Simulation summary

With HSE06, we obtain for C on N's site next to C on Si's site in β-Si3N4 [P63/m] (charge +2, spin 1/2, on the N site with 3 Si at a mean 1.73 Å, about Cs symmetry, nucleus: N with 1 C at 1.36 Å and 2 Si at 1.80 to 1.86 Å, 2.4 Å from the atom with the most spin, mean of 2 alike) a smallest-magnitude principal value of the ¹⁴N hyperfine tensor of 9.98 MHz, a ¹⁴N HFC principal value A_ii (second largest in magnitude) of 10.1 MHz, a largest-magnitude principal value of the ¹⁴N hyperfine tensor of 13.8 MHz and a core polarisation term of the ¹⁴N isotropic HFCC of -0.89 MHz.